Calculated properties

Task: estimate the rev-vdW-DF2 result for the SiBrI3 adsorbate on the Si termination of TiSi(210) (axis convention b < c < a) (remark: an adsorbate has partly split; some starts fell apart, so it may be short-lived).
Answer: adsorption-induced change in zero-point energy -0.02 eV, q_Bader(ads) -0.88 e, ΔΦ upon adsorption (1 adsorbate per 0.97 nm²) 0.73 eV and largest harmonic frequency of the adsorbed species 353 1/cm

Q: What does rev-vdW-DF2 give for Zn(C2H5)(acac)* on Ir(111) (acac: acetylacetonate)?
A: The adsorption-induced change in zero-point energy is -0.02 eV, the q_Bader(ads) is 0.03 e, the ΔΦ upon adsorption (1 adsorbate per 1.61 nm²) is -0.97 eV and the largest harmonic frequency of the adsorbed species is 3047 1/cm.

Task: estimate the rev-vdW-DF2 result for adsorbed SiCl3CH3 on Si-terminated C54-TiSi2(111).
Answer: adsorption-induced change in zero-point energy 0.01 eV, q_Bader(ads) -0.05 e, ΔΦ upon adsorption (1 adsorbate per 1.36 nm²) 0.05 eV and largest harmonic frequency of the adsorbed species 3034 1/cm

Task: estimate the rev-vdW-DF2 result for AlCl2I on the mixed aluminum/cobalt-terminated CoAl (110) surface (remark: a pose with a barely broken bond is lower; some starts fell apart, so it may be short-lived).
Answer: adsorption-induced change in zero-point energy 0.01 eV, q_Bader(ads) -0.02 e, ΔΦ upon adsorption (1 adsorbate per 0.91 nm²) 0.51 eV and largest harmonic frequency of the adsorbed species 479 1/cm

Q: What does rev-vdW-DF2 give for cyclo[CH2CH2CH2CH2CH2CH2CHCH] on Si-terminated PtSi(011) (axes b < a < c)?
A: The adsorption-induced change in zero-point energy is 0.04 eV, the q_Bader(ads) is -1.06 e, the ΔΦ upon adsorption (1 adsorbate per 1.58 nm²) is -0.50 eV and the largest harmonic frequency of the adsorbed species is 2973 1/cm.

Q: What does rev-vdW-DF2 give for RuCl3 adsorbed on Al-terminated RuAl(100) (remark: a bond is so stretched that an adsorbate may be little more than its pieces; some starts fell apart, so it may be short-lived)?
A: The adsorption-induced change in zero-point energy is 0.02 eV, the q_Bader(ads) is -2.99 e, the ΔΦ upon adsorption (1 adsorbate per 1.07 nm²) is 1.27 eV and the largest harmonic frequency of the adsorbed species is 299 1/cm.

Task: estimate the rev-vdW-DF2 result for SiCl3CH3 adsorbed at the Ni-terminated (100) face of δ-Ni2Si, with axes b < a < c.
Answer: adsorption-induced change in zero-point energy 0.01 eV, q_Bader(ads) 0.01 e, ΔΦ upon adsorption (1 adsorbate per 1.05 nm²) -0.69 eV and largest harmonic frequency of the adsorbed species 3031 1/cm

Task: estimate the rev-vdW-DF2 result for SiBrCl3* on Si-terminated t-WSi2(112).
Answer: adsorption-induced change in zero-point energy 0.02 eV, q_Bader(ads) -0.04 e, ΔΦ upon adsorption (1 adsorbate per 1.24 nm²) -0.07 eV and largest harmonic frequency of the adsorbed species 585 1/cm

Task: estimate the rev-vdW-DF2 result for HI adsorbed on RhSi(011) (MnP type, b < a < c setting) with Si termination (remark: some starts fell apart, so it may be short-lived).
Answer: adsorption-induced change in zero-point energy 0.03 eV, q_Bader(ads) 0.05 e, ΔΦ upon adsorption (1 adsorbate per 1.58 nm²) -0.21 eV and largest harmonic frequency of the adsorbed species 1959 1/cm

Task: estimate the rev-vdW-DF2 result for SiI3N(C(CH3)(NCH(CH3)2))(CH(CH3)2)* on NiSi2(111) (Si termination) (remark: a lower, chelated state may have been missed).
Answer: adsorption-induced change in zero-point energy -0.02 eV, q_Bader(ads) 0.00 e, ΔΦ upon adsorption (1 adsorbate per 1.54 nm²) -0.15 eV and largest harmonic frequency of the adsorbed species 3058 1/cm

Q: What does rev-vdW-DF2 give for HCHO adsorbed on Al/Ni-terminated NiAl(110)?
A: The adsorption-induced change in zero-point energy is 0.09 eV, the q_Bader(ads) is -1.13 e, the ΔΦ upon adsorption (1 adsorbate per 0.94 nm²) is -0.22 eV and the largest harmonic frequency of the adsorbed species is 3026 1/cm.

Q: What does rev-vdW-DF2 give for Al(CH3)F2 on Al-terminated Al3Ti(110)?
A: The adsorption-induced change in zero-point energy is 0 eV, the q_Bader(ads) is -1.01 e, the ΔΦ upon adsorption (1 adsorbate per 1.4 nm²) is 0.19 eV and the largest harmonic frequency of the adsorbed species is 2997 1/cm.

Task: estimate the rev-vdW-DF2 result for SiH2Br2 adsorbed on Si-terminated hexagonal MoSi2(10-11).
Answer: adsorption-induced change in zero-point energy 0.01 eV, q_Bader(ads) -0.01 e, ΔΦ upon adsorption (1 adsorbate per 1.07 nm²) -0.31 eV and largest harmonic frequency of the adsorbed species 2209 1/cm

Q: What does rev-vdW-DF2 give for CH3N(CH3)CH2CH2NCH2 on Si-terminated CoSi2(111)?
A: The adsorption-induced change in zero-point energy is 0.11 eV, the q_Bader(ads) is -1.16 e, the ΔΦ upon adsorption (1 adsorbate per 1.12 nm²) is -1.62 eV and the largest harmonic frequency of the adsorbed species is 3044 1/cm.

Q: What does rev-vdW-DF2 give for cyclo[CH2CH2CH2CHCH] adsorbed on Si-terminated Mo3Si(110)?
A: The adsorption-induced change in zero-point energy is 0.01 eV, the q_Bader(ads) is -0.64 e, the ΔΦ upon adsorption (1 adsorbate per 1.35 nm²) is -0.44 eV and the largest harmonic frequency of the adsorbed species is 3007 1/cm.

Task: estimate the rev-vdW-DF2 result for N(CH3)3 adsorbed on Al-terminated γ-TiAl(110).
Answer: adsorption-induced change in zero-point energy 0.07 eV, q_Bader(ads) -0.12 e, ΔΦ upon adsorption (1 adsorbate per 1.37 nm²) -0.81 eV and largest harmonic frequency of the adsorbed species 3025 1/cm

Q: What does rev-vdW-DF2 give for CH3 adsorbed on the Mo(110) surface?
A: The adsorption-induced change in zero-point energy is 0.1 eV, the q_Bader(ads) is -0.51 e, the ΔΦ upon adsorption (1 adsorbate per 1.12 nm²) is -0.27 eV and the largest harmonic frequency of the adsorbed species is 2803 1/cm.

Q: What does rev-vdW-DF2 give for AlH2(acac) adsorbed on Rh(111) (acac: acetylacetonate) (remark: some starts fell apart, so it may be short-lived)?
A: The adsorption-induced change in zero-point energy is -0.08 eV, the q_Bader(ads) is 0.44 e, the ΔΦ upon adsorption (1 adsorbate per 1.01 nm²) is -0.77 eV and the largest harmonic frequency of the adsorbed species is 3036 1/cm.

Q: What does rev-vdW-DF2 give for AlBr2Cl on Al-terminated Al3Ta(110)?
A: The adsorption-induced change in zero-point energy is 0.01 eV, the q_Bader(ads) is -1.02 e, the ΔΦ upon adsorption (1 adsorbate per 1.4 nm²) is 0.39 eV and the largest harmonic frequency of the adsorbed species is 331 1/cm.

Q: What does rev-vdW-DF2 give for cyclo[CH(SiCl3)CHCHCHCH] adsorbed on RuSi(110) (CsCl structure) with mixed Ru/Si termination?
A: The adsorption-induced change in zero-point energy is 0.03 eV, the q_Bader(ads) is -0.26 e, the ΔΦ upon adsorption (1 adsorbate per 0.97 nm²) is -0.32 eV and the largest harmonic frequency of the adsorbed species is 3103 1/cm.

Q: What does rev-vdW-DF2 give for cyclo[CH2CH2CH2CH2CH2] adsorbed on Al/Rh-terminated RhAl(110)?
A: The adsorption-induced change in zero-point energy is -0.05 eV, the q_Bader(ads) is -0.02 e, the ΔΦ upon adsorption (1 adsorbate per 1.01 nm²) is -0.62 eV and the largest harmonic frequency of the adsorbed species is 2996 1/cm.

Q: What does rev-vdW-DF2 give for NH3 adsorbed on the Cu(111) surface?
A: The adsorption-induced change in zero-point energy is 0.09 eV, the q_Bader(ads) is 0.10 e, the ΔΦ upon adsorption (1 adsorbate per 0.9 nm²) is -0.97 eV and the largest harmonic frequency of the adsorbed species is 3451 1/cm.

Task: estimate the rev-vdW-DF2 result for c-CH(CH2CH3)CH2CH2CH2CH2CH2/Ru(10-15).
Answer: adsorption-induced change in zero-point energy -0.08 eV, q_Bader(ads) 0.00 e, ΔΦ upon adsorption (1 adsorbate per 1.35 nm²) -0.76 eV and largest harmonic frequency of the adsorbed species 3016 1/cm

Q: What does rev-vdW-DF2 give for Si2H6 adsorbed on Co/Si-terminated CoSi(100) (remark: some starts fell apart, so it may be short-lived)?
A: The adsorption-induced change in zero-point energy is 0.01 eV, the q_Bader(ads) is -0.01 e, the ΔΦ upon adsorption (1 adsorbate per 1.17 nm²) is -0.14 eV and the largest harmonic frequency of the adsorbed species is 2135 1/cm.

Q: What does rev-vdW-DF2 give for N2 adsorbed on Sc/Si-terminated ScSi(010) (axes c < a < b)?
A: The adsorption-induced change in zero-point energy is 0.04 eV, the q_Bader(ads) is -0.86 e, the ΔΦ upon adsorption (1 adsorbate per 1.16 nm²) is 0.45 eV and the largest harmonic frequency of the adsorbed species is 1688 1/cm.

Task: estimate the rev-vdW-DF2 result for the CH3 adsorbate on the Si termination of HfSi(210) (axis convention b < c < a).
Answer: adsorption-induced change in zero-point energy 0.14 eV, q_Bader(ads) -0.69 e, ΔΦ upon adsorption (1 adsorbate per 1.07 nm²) -0.39 eV and largest harmonic frequency of the adsorbed species 2968 1/cm

Q: What does rev-vdW-DF2 give for CO2 on the mixed hafnium/nitrogen-terminated HfN (100) surface (remark: the program warned about an electronic state)?
A: The adsorption-induced change in zero-point energy is 0 eV, the q_Bader(ads) is -1.16 e, the ΔΦ upon adsorption (1 adsorbate per 1.03 nm²) is 0.73 eV and the largest harmonic frequency of the adsorbed species is 1530 1/cm.

Task: estimate the rev-vdW-DF2 result for F* on Co(0001).
Answer: adsorption-induced change in zero-point energy 0.04 eV, q_Bader(ads) -0.68 e, ΔΦ upon adsorption (1 adsorbate per 0.85 nm²) 0.11 eV and largest harmonic frequency of the adsorbed species 344 1/cm

Task: estimate the rev-vdW-DF2 result for SiHF3 adsorbed on Si/Ti-terminated Ti5Si3(0001) (remark: the program warned about an electronic state).
Answer: adsorption-induced change in zero-point energy -0.02 eV, q_Bader(ads) -1.12 e, ΔΦ upon adsorption (1 adsorbate per 1.44 nm²) 0.48 eV and largest harmonic frequency of the adsorbed species 1457 1/cm

Q: What does rev-vdW-DF2 give for CH3Cl/β-Mo2N(001) (mixed Mo/N termination)?
A: The adsorption-induced change in zero-point energy is 0.02 eV, the q_Bader(ads) is -0.06 e, the ΔΦ upon adsorption (1 adsorbate per 1.08 nm²) is -0.56 eV and the largest harmonic frequency of the adsorbed species is 3079 1/cm.

Q: What does rev-vdW-DF2 give for Ir(CH2CHCH2)3 on the mixed aluminum/iridium-terminated IrAl (110) surface?
A: The adsorption-induced change in zero-point energy is 0 eV, the q_Bader(ads) is 0.30 e, the ΔΦ upon adsorption (1 adsorbate per 1.79 nm²) is -1.41 eV and the largest harmonic frequency of the adsorbed species is 3122 1/cm.

Task: estimate the rev-vdW-DF2 result for AlH3 adsorbed on the Ni(111) surface.
Answer: adsorption-induced change in zero-point energy 0.03 eV, q_Bader(ads) 0.42 e, ΔΦ upon adsorption (1 adsorbate per 0.85 nm²) -0.64 eV and largest harmonic frequency of the adsorbed species 1394 1/cm